Calculated properties

Task: estimate the PBE+D3(BJ) result for Al2B4N5As (P-3m1).
Answer: theoretical density 2.909 g/cm3, mean NN distance 1.825 Å, lattice constant a 2.540 Å, c-axis lattice parameter 24.73 Å and average As-site bond length (12 nearest neighbors) 2.784 Å